Ba3S4I2 in C2/c was studied in r2SCAN+rVV10, where its electron mass (at 23° from [101]) equals 0.65 m_e, its electron mass (along b) equals 1.4 m_e and its electron mass (at 9° from [10−1]) equals 48 m_e.
InAlIrO6 in P-31c was studied in DFT-r2SCAN, where its electron mass (in the ab plane) equals 3.3 m_e and its electron mass (along c) equals 3.3 m_e.
Within DFT-r2SCAN, Ba3(CO3)Cl4 in Pnma is found to have an electron mass (along b) of 1.0 m_e, an electron mass (along c) of 1.1 m_e and an electron mass (along a) of 2.7 m_e.
Within r2SCAN+rVV10, Cs2NaInP2 in Ibam is found to have an electron mass (along a) of 0.41 m_e, an electron mass (along c) of 0.60 m_e and an electron mass (along b) of 1.5 m_e.
C7H7N3O2S in P-1 was studied in r2SCAN+rVV10, where its electron mass (at 26° from the normal to the ab plane) equals 3.9 m_e, its electron mass (at 6° from a) equals 4.0 m_e and its electron mass (at 13° from the normal to the ac plane) equals 9.2 m_e.
K5NbO5 in C2/c was studied in DFT-r2SCAN, where its electron mass (at 23° from the normal to the bc plane) equals 0.59 m_e, its electron mass (along b) equals 0.60 m_e and its electron mass (at 4° from [10−1]) equals 0.66 m_e.
Y2SnSe4 in C2/m was studied in r2SCAN+rVV10, where its electron mass (at 13° from the normal to the bc plane) equals 0.40 m_e, its electron mass (along b) equals 0.48 m_e and its electron mass (at 13° from c) equals 0.70 m_e.
Within r2SCAN+rVV10, C16H14N4NiO6S4 in P-1 is found to have an electron mass (at 7° from the normal to the bc plane) of 1.5 m_e, an electron mass (at 14° from the normal to the ac plane) of 6.6 m_e and an electron mass (at 10° from c) of 13 m_e.
NiGeF4 in Pmn21 was studied in r2SCAN+U, where its electron mass (along a) equals 2.7 m_e and its electron mass (along c) equals 6.2 m_e.
C4H4F3LiO6S in P21/c was studied in r2SCAN+rVV10, where its electron mass (at 35° from the normal to the bc plane) equals 4.9 m_e, its electron mass (along b) equals 6.0 m_e and its electron mass (at 19° from [10−1]) equals 8.8 m_e.
Na2Cd2Se2S in C2/m was studied in r2SCAN+rVV10, where its electron mass (at 24° from the normal to the ab plane) equals 0.18 m_e, its electron mass (along b) equals 0.23 m_e and its electron mass (at 3° from [10−1]) equals 0.24 m_e.
C15H7BBr4F2N2 in C2/c was studied in r2SCAN+rVV10, where its electron mass (along b) equals 2.9 m_e, its electron mass (at 6° from a) equals 7.5 m_e and its electron mass (at 6° from the normal to the ab plane) equals 10 m_e.
YCuSeS in P3m1 was studied in DFT-r2SCAN, where its electron mass (in the ab plane) equals 0.65 m_e and its electron mass (along c) equals 7.3 m_e.
C2H6N4S in C2/c was studied in r2SCAN+rVV10, where its electron mass (at 4° from [10−1]) equals 1.6 m_e, its electron mass (at 3° from [101]) equals 3.1 m_e and its electron mass (along b) equals 7.3 m_e.
Within r2SCAN+rVV10, C6H12N2O5 in C2/c is found to have an electron mass (at 11° from [10−1]) of 2.0 m_e, an electron mass (along b) of 3.5 m_e and an electron mass (at 2° from [101]) of 7.9 m_e.
Within r2SCAN+rVV10, CsKS in Pnma is found to have an electron mass (along c) of 0.31 m_e, an electron mass (along a) of 0.32 m_e and an electron mass (along b) of 0.34 m_e.